Calculated properties

## ZrTi₃NbN₅ (R3m, rhombohedral), neutral zirconium on the titanium site (site 1 of 3), 40-atom host supercell
r2SCAN results
density of states N(E) averaged over approximately EF ± 0.4 eV: 0.379 states/eV per atom

## CuSn₂SeS₃ (R3̄m, rhombohedral)
LDA results
density of states N(E) averaged over approximately EF ± 0.4 eV: 0.341 states/eV per atom

## Sr2Pt3AgSn4 (P-4m2), neutral Ag-on-Pt antisite (4-fold site), 30-atom cell
HSE06 results
density of states N(E) averaged over approximately EF ± 0.4 eV: 0.357 states/eV per atom

## Y₈C₃N (R3̄m, rhombohedral), hafnium at the yttrium position (next to 2 C and 1 N), doped with 3.12% hafnium
r2SCAN+SOC results
density of states N(E) averaged over approximately EF ± 0.4 eV: 0.698 states/eV per atom

## B2 PdCu, silicon at the copper position, on 1 of 16 sublattice sites
r2SCAN results
density of states N(E) averaged over approximately EF ± 0.4 eV: 0.513 states/eV per atom

## rhombohedral Bi, substitutional tantalum, on 1 of 32 sublattice sites
rev-vdW-DF2 results
remark: doubtful
density of states N(E) averaged over approximately EF ± 0.4 eV: 0.436 states/eV per atom

## Cr₃C₂ (Cmcm, orthorhombic), tin at the chromium position (site 1 of 2), on 1 of 18 sublattice sites
WC results
density of states N(E) averaged over approximately EF ± 0.4 eV: 0.764 states/eV per atom

## TiRh₄Zn₂Al (P4/mmm, tetragonal), neutral missing titanium atom, 32-atom host supercell
r2SCAN+rVV10+SOC results
density of states N(E) averaged over approximately EF ± 0.4 eV: 0.369 states/eV per atom

## Nb3Ir (Pm-3n), Pt substituting for Ir, 12.5% Pt
HSE06 results
density of states N(E) averaged over approximately EF ± 0.4 eV: 0.544 states/eV per atom

## V₁₃Mo₃ (Amm2, orthorhombic)
HSEsol results
density of states N(E) averaged over approximately EF ± 0.4 eV: 1.062 states/eV per atom

## Ag₂CuAlSe₄ (I4̄, tetragonal), neutral selenium on the silver site (site 1 of 2), 32-atom host supercell
r2SCAN results
density of states N(E) averaged over approximately EF ± 0.4 eV: 0.553 states/eV per atom

## CoSn2 (I4/mcm), Mn substituting for Co, 1 in 8
PBEsol results
density of states N(E) averaged over approximately EF ± 0.4 eV: 0.554 states/eV per atom
spin polarisation near the Fermi level: -4.52 %
M_tot per cell: 1.828 μB
largest local magnetic moment (spin contribution): 2.439 μB

## HfZrSe2Te2 (P-3m1), neutral Zr vacancy, 48-atom cell
rVV10 results
remark: doubtful: the cell, or its vacuum, may be too small for this result
density of states N(E) averaged over approximately EF ± 0.4 eV: 0.267 states/eV per atom

## Hf₆Ir₅Rh (P1̄, triclinic)
OFR2 results
density of states N(E) averaged over approximately EF ± 0.4 eV: 0.473 states/eV per atom

## InNiSb (F4̄3m, cubic), neutral missing antimony atom, 24-atom host supercell
HSE06 results
density of states N(E) averaged over approximately EF ± 0.4 eV: 0.328 states/eV per atom

## Mg₄AuCu (I422, tetragonal)
v2-sregTM results
density of states N(E) averaged over approximately EF ± 0.4 eV: 0.359 states/eV per atom

## AgCu₁₉ (P1̄, triclinic), neutral missing copper atom (site 9 of 10), 40-atom host supercell
r2SCAN results
density of states N(E) averaged over approximately EF ± 0.4 eV: 0.286 states/eV per atom

## Mo2GaC MAX phase (P63/mmc), Ru substituting for Mo, 1 in 16
LDA results
density of states N(E) averaged over approximately EF ± 0.4 eV: 0.605 states/eV per atom

## Ba₃AlGaGeSi (Cc, monoclinic)
WC results
density of states N(E) averaged over approximately EF ± 0.4 eV: 0.496 states/eV per atom

## Ti₂Co₃Al₃ (P4mm, tetragonal), zinc at the aluminum position (12-fold site), on 1 of 12 sublattice sites
r2SCAN results
density of states N(E) averaged over approximately EF ± 0.4 eV: 0.582 states/eV per atom

## IrAl₃ (P6₃/mmc, hexagonal)
vdW-DF2 results
density of states N(E) averaged over approximately EF ± 0.4 eV: 0.209 states/eV per atom

## MgTi₂FeIr₂Ga₂ (P4̄m2, tetragonal), neutral iron on the magnesium site, 32-atom host supercell
PBEsol results
density of states N(E) averaged over approximately EF ± 0.4 eV: 0.451 states/eV per atom
spin polarisation near the Fermi level: 14.72 %
M_tot per cell: 0.557 μB
largest local magnetic moment (spin contribution): 0.245 μB

## Mn₂Fe₂PdNi (Amm2, orthorhombic)
HSE12s results
density of states N(E) averaged over approximately EF ± 0.4 eV: 0.343 states/eV per atom
spin polarisation near the Fermi level: -46.14 %
largest local magnetic moment (spin contribution): 4.000 μB

## Ni₃PtCu₁₂ (Im3̄m, cubic)
r2SCAN results
density of states N(E) averaged over approximately EF ± 0.4 eV: 0.626 states/eV per atom
PtCu₃–NiCu₃ mixing energy (Pm3̄m endmembers as reference): 6.828 meV/atom

## Ga₃Al₃NAs₅ (Pm, monoclinic)
r2SCAN results
density of states N(E) averaged over approximately EF ± 0.4 eV: 0.019 states/eV per atom

## NiAuAgIn₂ (P3m1, trigonal)
HSE06 results
density of states N(E) averaged over approximately EF ± 0.4 eV: 0.391 states/eV per atom

## UOSe (P4/nmm), Cl substituting for Se, 25% Cl
PBEsol results
remark: doubtful
density of states N(E) averaged over approximately EF ± 0.4 eV: 1.755 states/eV per atom
spin polarisation near the Fermi level: 93.87 %

## ε-Ti2N (P42/mnm)
r2SCAN+SOC results
density of states N(E) averaged over approximately EF ± 0.4 eV: 0.470 states/eV per atom

## Ca3Rh (Pnma)
r2SCAN results
density of states N(E) averaged over approximately EF ± 0.4 eV: 0.532 states/eV per atom

## Rh4Pt (I4/m), neutral Rh vacancy, 30-atom cell
HSE06 results
density of states N(E) averaged over approximately EF ± 0.4 eV: 0.969 states/eV per atom

## Ti5NbNi6Ag3 (Cmmm), middle pair
HSE06 results
density of states N(E) averaged over approximately EF ± 0.4 eV: 0.553 states/eV per atom

## Sc₃GaN (Pm3̄m, cubic), neutral missing nitrogen atom, 35-atom host supercell
HISS results
density of states N(E) averaged over approximately EF ± 0.4 eV: 0.506 states/eV per atom